Computed values

With LAK on r²SCAN geometries, we obtain for an O atom (bonded to 3 In and 1 Ga; 3.00 Å from the defect) at an O vacancy holding one H (charge +1; as H on metal; the missing O was bonded to 1 In, 2 Ga and 1 Zn; nearest metals Ga at 1.9 Å, In at 2.4 Å, Zn at 2.5 Å, Ga at 2.6 Å and Ga at 3.5 Å) in amorphous In-Ga-Zn oxide (In:Ga:Zn = 3:2:1) (remark: such values missed their lab check; a learned potential made the glass) a ¹⁷O quadrupole coupling C_Q (eQV_zz/h) of 2.51 MHz.
With ωB97M-V//ωB97X-D3(BJ), we obtain for the gas-phase dissociation SbCl3(OMe2) → SbCl2(OMe2) + Cl (remark: not checked against measurements) a ΔE_diss(0 K) of 3.41 eV.
With HSE06 hybrid DFT, we obtain for a S_N-Hf_Al pair in w-aluminum nitride (q = +1, S = 1/2, approximate Cs symmetry) a spin population summed over all Al atoms of 0.21 electrons, a spin population summed over all Hf atoms of 0.51 electrons, a spin population summed over all N atoms of 0.20 electrons and a spin population summed over all S atoms of 0.08 electrons.
With DFT (PBEsol), we obtain for the band of the symmetric C-H stretch of CH3 bonded to Si (3 modes per cell) at the reacting site after the step S-H* + SiMe3(NMe2) → S-SiMe3* + HNMe2 on (2×1)-reconstructed Ge(100) surface with each dimer capped by one SH and one H and all SH on the same side of the row (cell area 1.3 nm²) (remark: not checked against measurements; the product may have lower forms) an I_IR per cell (E ⊥ surface) of 4.5 km/mol.
With r2SCAN meta-GGA, we obtain for the point defect Be_Ga in CuAu-type InGaAs2 (In and Ga in alternate (001) planes (the real alloy is mostly random), charge -1, D2d symmetry, local vibrational mode: the highest of 2, 2-fold degenerate) a harmonic vibrational frequency of 427 cm-1 and a harmonic frequency calculated in the 64-atom host supercell with one k-point of 431 cm-1.
With rev-vdW-DF2, we obtain for an ordered monolayer of the alkyne C10H18 (R-C≡CH → RCC* + ½ H2, R = octyl) on pristine Rh(111) (5.36 molecules/nm², 1 per cell) (remark: this kind of calculation missed its lab check; such changes were mostly too negative) a work function shift ΔΦ on coating of -1.57 eV.
With r²SCAN ΔSCF on r²SCAN+rVV10 geometries, we obtain for a Cl atom (bonded to 4 Ta of the surface) of reacted WCl5 (split into ClW (on Ta) and 4 × Cl (on Ta)) on pristine Ta(110) (θ = 0.81 nm⁻²) (remark: not checked against measurements; other products may be lower) a ΔBE(Cl 2p3/2) vs. Cl bonded to H in HCl(g) (adsorbate-free surface work function Φ added) of -2.61 eV, a Cl 2p3/2 BE shift, initial-state part (adsorbate-free surface WF added, reference: Cl bonded to H in gas-phase HCl) of 1.65 eV and a Cl 2p3/2 BE shift due to final-state effects, referenced to Cl bound to H in HCl vapor (WF of the adsorbate-free surface added to the BE) of -4.26 eV.
With optB88-vdW//rev-vdW-DF2, we obtain for the reaction HCN* → CH* + N* on Al-terminated Ni2Al3(10-11) (remark: not checked against measurements) a ΔE_rxn (species adsorbed separately) of -1.95 eV.
With RPBE//rev-vdW-DF2, we obtain for CO(ad) on a Mo(110) slab preloaded with 2.3 acac ligands per nm² (1.75 nm² cell, acac: acetylacetonate) (remark: the same calculation in rev-vdW-DF2 missed its lab check on clean surfaces; the layer has a lower arrangement that the search missed; the clean surface's cell may differ in width) an adsorption energy difference from the bare surface (positive if weaker) of 0.05 eV.
With DFT (PBEsol), we obtain for polar orthorhombic (Pca21) Hf0.75Zr0.25O2 with Sc on 6.25% of the cation sites and compensating vacancies on 1.56% of the O sites (stress-free, one quasi-random Hf23Zr7Sc2O63 cell, uniform polarization reversal with the polar and spacer layers swapping roles) (remark: the same calculation in r2SCAN+rVV10 missed its lab check; another path to the same state is lower; real films switch at far lower fields) a homogeneous-switching coercive field from the path's steepest slope, forward of 17.2 MV/cm and an intrinsic E_c from the steepest slope of the path (backward) of 15.6 MV/cm.
Calculations on the point defect Ti_Li in trigonal lithium niobate with HSE06 hybrid DFT (remark: a less sure level; less sure for a partly filled d or f shell; a charge may not be stable; the host's gap is unsure; this method missed its lab check) yield a (2+/1+) charge transition level below the CBM of 0.56 eV.
With PBEsol ΔSCF on r²SCAN geometries, we obtain for a Cu_i-Si_Hf pair in monoclinic hafnium oxide in P2_1/c (charge -1, atom: Cu with 5 O at 2.04 to 2.42 Å, 1 Si at 2.16 Å and 3 Hf at 2.73 to 2.80 Å, part of the defect) (remark: such values missed their lab check, which had only other elements) a Cu 2p core-level binding energy shift relative to substitutional Cu on the Hf site in charge state -3 of 1.61 eV.
With r2SCAN meta-GGA, we obtain for magnesium and niobium co-doped ZrO2, antipolar orthorhombic phase (Pbca), at 3.12% and 6.25% of cation sites, respectively (zero external stress, random alloy modelled by one Zr29Nb2MgO64 SQS) (remark: not checked against measurements) a min(a_pc, b_pc, c_pc) of 5.029 angstrom, a middle pseudocubic lattice parameter of 5.087 angstrom and a longest pseudocubic lattice parameter of 5.255 angstrom.
Calculations on the gas-phase dissociative electron attachment e⁻ + PH(NEt2)2 → P(NEt2)2 + H⁻ with B2GP-PLYP-D3(BJ)//ωB97X-D3(BJ) (remark: not checked against measurements) yield an E_th (thermochemical, 0 K) of 2.59 eV.
With HSE06 hybrid DFT, we obtain for the point defect F_C in 3C-silicon carbide in F-43m (net spin moment: 0 μB for charge +3, 1 μB for charge +2) (remark: such values missed their lab check) a Franck–Condon energy E_FC in final charge state +3, from the ground-state geometry of initial charge state +2 of 0.18 eV, an electron–phonon coupling strength (Huang–Rhys factor) in charge state +3, from the geometry of charge state +2 of 2.5, an effective vibrational quantum ħΩ at charge +3 along the generalized coordinate Q between charge states +3 and +2 of 56 meV, a Franck–Condon energy E_FC in final charge state +2, from the ground-state geometry of initial charge state +3 of 0.16 eV, an electron–phonon coupling strength (Huang–Rhys factor) in charge state +2, from the geometry of charge state +3 of 2.3 and an effective vibrational quantum ħΩ at charge +2 along the generalized coordinate Q between charge states +3 and +2 of 53 meV.
With RPBE, we obtain for interstitial O next to a vacancy of Ca in Al4Ca in I4/mmm (remark: not checked against measurements) a ΔE_f relative to the most stable O site (Al-rich limit set by E_f = 0 for a native defect) of 0.06 eV, a ΔE_f relative to the most stable O site (Ca-rich limit set by E_f = 0 for a native defect) of 2.91 eV and a formation energy relative to the most stable O site, at the midpoint of the chemical potential range of 1.34 eV.
Calculations on an O atom (bonded to 3 Hf at 2.08 to 2.16 Å; 4.3 Å into the amorphous HfO2 from the SiO2/HfO2 interface nearest the channel's upper face) in a stack of HfO2/SiO2/Si0.5Ge0.5(001) (channel strained to Si) with r²SCAN ΔSCF on HSE06 geometries (remark: atoms' shifts narrowly missed their lab check; one small model of the interface; the alloy is an ordered stand-in; a final state kept from drawing electrons into an empty level; includes this model's interface dipole) yield an O 1s XPS chemical shift referenced to the mean line in the interior of the amorphous SiO2 above the channel of -1.71 eV.
With r²SCAN + transition-state theory with a kT/h prefactor, we obtain for a Si dangling bond (backed by three Si, a centre of the Pb family) near the interface of (001) silicon with a SiO2 overlayer (0.9 Å into the Si from interface 1, total charge 0, reaction: Si-H + HF → Si-F + H2) (remark: one path at one site in one model; not checked against measurements) a log10(k_forward [s⁻¹]), ZPE included, at 125 °C of -3.3, a log10(k_forward [s⁻¹]), ZPE included, at 400 °C of 3.5, a log10 of the reverse-reaction rate per second with zero-point vibrational energy correction, 125 °C of -15.6 and a log10 of the reverse-reaction rate per second with zero-point vibrational energy correction, 400 °C of -3.7.
With LAK on r²SCAN geometries, we obtain for a Ga atom (bonded to 4 O; 3.20 Å from the defect) at interstitial H (charge -1; as a hydroxyl; nearest metals Ga at 2.4 Å, Ga at 2.5 Å, Ga at 2.6 Å, Ga at 3.1 Å and Ga at 3.2 Å) in amorphous Ga-Zn oxide (Ga:Zn = 5:1) (remark: such values missed their lab check; a learned potential made the glass; metals trap two of the electrons; includes a lasting rearrangement of the glass) a C_Q (e²qQ/h) of ⁷¹Ga of -22.7 MHz.
With r²SCAN+rVV10//rev-vdW-DF2, we obtain for the reaction Ir(cod)(Cp)* → Ir(cod)* + (Cp)* on Ir(111) precovered with 7.4 O per nm² (1.61 nm² cell, cod: 1,5-cyclooctadiene) (remark: the same calculation in rev-vdW-DF2 missed its lab check on clean surfaces' barriers; DFT didn't follow the whole path) an activation barrier relative to the adsorbed reactant of 1.87 eV.
With rev-vdW-DF2, we obtain for an ordered monolayer of the amine C18H39N (R-NH2 → RNH2*, R = octadecyl) on bare Al(111) (4.84 molecules per nm², 1 per cell) (remark: this kind of calculation missed its lab check; such changes were mostly too negative; a thicker slab binds a little more weakly; its size may be too small, as electrons can leak through the layer) a work function shift ΔΦ on coating of -2.65 eV.
Calculations on the reaction Al* + 3 F* + CH3COOH(g) → AlF2(CH3COO)(g) + HF(g) at the added Al atom (originally bonded to 5 F) on α-AlF3(01-12) with one added AlF3 unit (1.92 nm² cell) with r²SCAN+rVV10 (remark: this method missed its lab check on which materials etch) yield an overall reaction energy per removed atom of 3.01 eV.
With PBEsol on rescaled r²SCAN geometries, we obtain for a free-standing 0.51 nm thick (100) film of ScAl in Pm-3m (3 atomic layers, both faces Al-terminated, 300 K, current along [011]) (remark: not checked against measurements) a G_ball/W (ΔE_F = -0.2 eV) of 6.89 G₀/nm, a G_ball/W (ΔE_F = -0.1 eV) of 6.16 G₀/nm, a G_ball/W (ΔE_F = +0.1 eV) of 4.28 G₀/nm and a G_ball/W (ΔE_F = +0.2 eV) of 3.80 G₀/nm.
Calculations on a Cu_Zn-Al_Zn pair in wurtzite zinc oxide (charge +1, spin 1/2, about Cs symmetry, nucleus: Zn with 4 O at 1.96 to 1.97 Å, 3.28 Å from the atom with the most spin, mean of 2 alike) with PBEsol on HSE06 geometries yield a C_Q(⁶⁷Zn) of 2.33 MHz and a Voronoi spin population of the atom of 0.001 electrons.